DFT results

At the r²SCAN level, Rb2Sn2O3 [R-3m, no. 166] shows a shear modulus G of 23 GPa and a tensile modulus of 54 GPa.

At the r²SCAN level, CuAu-I-type MnPt shows a shear modulus G of 95 GPa and a tensile modulus of 243 GPa.

At the r²SCAN level, RhCu7 [Fm-3m, no. 225] shows a shear modulus G of 56 GPa and a tensile modulus of 153 GPa.

According to r²SCAN, VPt3 [Pm-3m, no. 221] has a shear modulus G of 116 GPa and a tensile modulus of 302 GPa.

According to r²SCAN, Ta2Se3 [P21/m] has a shear modulus G of 46 GPa and a tensile modulus of 114 GPa.

At the r²SCAN+rVV10 level, Ca3SnTe4 [R-3m, no. 166] shows a shear modulus G of 27 GPa and a tensile modulus of 66 GPa.

According to r²SCAN, YMoN2 [P-1, no. 2] has a shear modulus G of 147 GPa and a tensile modulus of 364 GPa.

According to r²SCAN+rVV10, Hg4SeS3 [P3221] has a shear modulus G of 14 GPa and a tensile modulus of 36 GPa.

According to r²SCAN, Ti2Sn3O10 [Cmmm, no. 65] has a shear modulus G of 106 GPa and a tensile modulus of 274 GPa.

According to r²SCAN, Ag2MgSnSe4 [P-42m, no. 111] has a shear modulus G of 13 GPa and a tensile modulus of 36 GPa.

At the r²SCAN+U level, NaBi2FeO6 [P2_1, no. 4] shows a shear modulus G of 56 GPa and a tensile modulus of 144 GPa.

According to r²SCAN+rVV10, La2GaTe [Cmcm, no. 63] has a shear modulus G of 31 GPa and a tensile modulus of 79 GPa.

At the r²SCAN level, Zr2MoSi2 [P4/mbm, no. 127] shows a shear modulus G of 110 GPa and a tensile modulus of 272 GPa.

At the r²SCAN level, Ti3W2MoB4 [Amm2, no. 38] shows a shear modulus G of 204 GPa and a tensile modulus of 487 GPa.

At the r²SCAN level, In3GeO6 [R-3, no. 148] shows a shear modulus G of 55 GPa and a tensile modulus of 149 GPa.

At the r²SCAN level, Sr5Bi2Sb2 [Cmce] shows a shear modulus G of 18 GPa and a tensile modulus of 46 GPa.

According to r²SCAN, Ti5CuBi3 [P6_3/mcm, no. 193] has a shear modulus G of 63 GPa and a tensile modulus of 158 GPa.

According to r²SCAN, Li2ZnGeO4 [Pc] has a shear modulus G of 45 GPa and a tensile modulus of 117 GPa.

According to r²SCAN, Na2MoO4 [Fd-3m, no. 227] has a shear modulus G of 33 GPa and a tensile modulus of 85 GPa.

At the r²SCAN+rVV10 level, Nd2O2(CO3) [Cmcm] shows a shear modulus G of 52 GPa and a tensile modulus of 138 GPa.

At the r²SCAN+rVV10 level, Rb2TcCl6 [Fm-3m, no. 225] shows a shear modulus G of 11 GPa and a tensile modulus of 27 GPa.

According to r²SCAN, B11 TiAg [P4/nmm, no. 129] has a shear modulus G of 47 GPa and a tensile modulus of 124 GPa.

According to r²SCAN, CdGa4As4Se [R3m, no. 160] has a shear modulus G of 38 GPa and a tensile modulus of 96 GPa.

According to r²SCAN+U, BaY2NiO5 [Immm] has a shear modulus G of 76 GPa and a tensile modulus of 195 GPa.